Computed values

DFT-HSE06 run on monoclinic Ca2LaSbO6 in P21/c, No. 14 finished: calculated energy gap = 5.3 eV
r2SCAN+rVV10 run on monoclinic In5As3Se3 in Cm, No. 8, temperature: 300 finished: κph ∥ c (300 K, BTE, r2SCAN) = 5.49 W/(m K), gain in phonon thermal conductivity at 300 K on removing isotope scattering (r2SCAN with a dispersion correction) = 0.61 %
DFT-r2SCAN run on tetragonal BaPdSn3 in I4mm, No. 107 finished: total magnetic moment per atom = 0.0 μB per atom
r2SCAN+rVV10 run on trigonal iridium ditelluride in P-3m1, No. 164, (0001) slab finished: surface formation energy = 0.4 J m-2
DFT-r2SCAN run on tetragonal dichromium boride finished: density = 6.88 g cm⁻³, signed distance to the hull of all other phases (positive above) = 63 meV per atom, cohesive energy Ec = 4.59 eV/atom, electronic DOS g(EF) = 0.71 per eV per atom [lab value: density = 6.53 g/cm³ (CuAl2 type, theoretical (X-ray) density)]
r2SCAN+rVV10 run on monoclinic SrPdPtAs2 in P21/c, No. 14, (010) slab finished: workfunction = 4.0 eV
DFT-r2SCAN run on Cu2InAlSeS3 in P1 finished: density = 4.50 g cm⁻³, signed distance to the hull of all other phases (positive above) = 26 meV per atom, cohesive energy Ec = 3.90 eV/atom
DFT-r2SCAN run on Fe2Co3Al in P-3m1, (01-12) surface finished: workfunction = 4.8 eV
r2SCAN+U run on Sr3FeTiO7 in I4mm (remark: the magnetic order is undecided) finished: total magnetic moment per atom = 0.3 μB per atom
DFT-HSE06 run on monoclinic Na3ScBr6 in P21/c, No. 14 finished: calculated energy gap = 4.6 eV
a photodiode's simulation (drift-diffusion, with HSE06's gap and AMSET on r2SCAN's bands) run on Sr2Ga2S5 in Pbca (remark: for evenly absorbed light, since the calculation absorbs none) finished: PD bandwidth = 0.83 GHz, J_sat = 219.8 A/cm²
r2SCAN+U run on trigonal magnesium dibromide in P-3m1, No. 164 finished: ΔEf = -1.7 eV/atom [lab value: formation enthalpy = -524.3 kJ/mol (hexagonal, 298 K)]
DFT-r2SCAN run on C14 Laves phase NbFe2 finished: V/N = 14 Å3/atom
Boltzmann equation in r2SCAN, with Ca's mass set to 87.6 run on monoclinic Ca2BiScO6 in P21/c, No. 14, temperature: 300, mass of: Ca, mass: 87.6 finished: relative coherence contribution to the lattice thermal conductivity at 300 K (BTE, r2SCAN, one element's mass changed) = 11.09 %, four-phonon contribution to the total scattering rate of heat-carrying phonons at 300 K with one element's mass modified (BTE, r2SCAN) = 12.7 %, mean free path above which phonons carry half of the heat at 300 K (Boltzmann transport equation, r²SCAN, altered mass for one element) = 58.2 nm, κph,a (300 K, r2SCAN BTE, modified mass for one atomic species) = 3.44 W/(m K), phonon thermal conductivity along the b axis at T = 300 K from r²SCAN Boltzmann transport calculations with the mass of one atomic species modified = 3.60 W/(m K), κph ∥ c (300 K, phonon BTE, DFT-r2SCAN, modified mass for one element) = 3.70 W/(m K)
DFT-r2SCAN run on ScAlO3 in P63cm finished: largest principal value of the r2SCAN BTE lattice thermal conductivity tensor at 300 K = 18.08 W/(m K)
r2SCAN+rVV10 run on LiLu2Te3 in Immm finished: ΔEf = -1.4 eV/atom
DD-r2SCANH with spin-orbit coupling run on BaIn2Te4 in Cccm finished: calculated energy gap = 1.7 eV
r2SCAN+rVV10 run on Hf2AlN MAX phase in P63/mmc finished: mean linear thermal expansion coefficient at 300 K within the full quasi-harmonic approximation (r2SCAN) = 7.0 ppm/K, proportion of the positive part of the thermal expansion coefficient α at 300 K cancelled by phonons with Grüneisen parameter γ < 0, from the r2SCAN functional = 0.00 %, r2SCAN linear thermal expansion coefficient (LTEC) along the direction of maximum expansion at 300 K = 7.1 ppm/K, minimum principal CTE α_min at 300 K (r2SCAN) = 6.6 ppm/K, thermal expansion coefficient along the axis of lowest expansion at 300 K from dispersion-corrected r2SCAN = 6.6 ppm/K
DFT-r2SCAN run on Ta3Ru4Cu in Im-3m, (110) surface finished: surface formation energy = 2.6 J m-2
G0W0@r2SCAN (with r2SCAN's spin-orbit coupling added) run on monoclinic Al2Ge2O7 in C2/c, No. 15 finished: calculated minimum direct band gap (G0W0+SOC) = 7.01 eV, calculated G0W0+SOC direct–fundamental gap difference = 0.00 eV
DFT-HSE06 run on sodalite-type C4A3 finished: calculated minimum direct band gap = 5.58 eV
r2SCAN+rVV10 run on orthorhombic Pd3Sn2Sb in Cmcm, No. 63 finished: total magnetic moment per atom = 0.0 μB per atom
Boltzmann equation in r2SCAN+rVV10 run on trigonal SrMg2Sb2 in P-3m1, No. 164 finished: relative coherence contribution to the lattice thermal conductivity at 300 K (BTE, r2SCAN) = 0.86 %, lattice thermal conductivity anisotropy ratio κ_max/κ_min at 300 K (BTE, r2SCAN) = 1.06, minimum principal component of κph(300 K) from the BTE at the r²SCAN level = 7.79 W/(m K), mean fractional phonon linewidth at T = 300 K from r²SCAN Boltzmann transport calculations = 0.89 %, directionally averaged lattice thermal conductivity κL at 300 K from the r2SCAN phonon BTE = 8.11 W/(m K), direction-averaged lattice thermal conductivity κL for 20 nm grains at 300 K from dispersion-corrected r2SCAN = 2.75 W/(m K)
r2SCAN+rVV10 run on orthorhombic Hg4SeS3 in Pmn21, No. 31 finished: ΔEf = -0.2 eV/atom